glassy C0.61Si0.28H0.06N0.05 (ρ = 2.060 g/cm³) / r2SCAN+rVV10 (remark: a learned potential made the glass; this method failed its lab check; its conductivities tend to be low) / Allen-Feldman thermal conductivity (100 K): 0.372 W/(m K) / Allen-Feldman thermal conductivity (150 K): 0.568 W/(m K) / Allen-Feldman thermal conductivity (200 K): 0.707 W/(m K) / Allen-Feldman thermal conductivity (250 K): 0.803 W/(m K) / Allen-Feldman thermal conductivity (400 K): 0.955 W/(m K) / Allen-Feldman thermal conductivity (500 K): 1.00 W/(m K)
amorphous Fe67P18Si10B5 / DFT (r2SCAN) (remark: a learned potential made the glass) / harmonic heat capacity (100 K): 0.251 J/(g K) / harmonic heat capacity (150 K): 0.355 J/(g K) / harmonic heat capacity (200 K): 0.416 J/(g K) / harmonic heat capacity (250 K): 0.452 J/(g K) / harmonic heat capacity (300 K): 0.475 J/(g K) / harmonic heat capacity (400 K): 0.500 J/(g K)
glassy Al0.2857Mg0.1429O0.5714, C_O / hybrid DFT (HSE06) (remark: this method failed its lab check; a learned potential made the glass) / standard deviation over sites of the transition level above valence band (+2/+1): 0.42 eV / standard deviation over sites of the transition level above valence band (+1/0): 0.45 eV / standard deviation over sites of the transition level above valence band (0/-1): 0.63 eV / standard deviation over sites of the transition level above valence band (-1/-2): 0.24 eV / standard deviation over sites of the transition level above valence band (+2/0): 0.36 eV / standard deviation over sites of the transition level above valence band (+1/-1): 0.39 eV
melt-quenched amorphous Co56Fe23B21 / DFT (r2SCAN) (remark: a learned potential made the glass; this method failed its lab check) / vibrational thermal conductivity at 300 K: 0.91 W/(m K)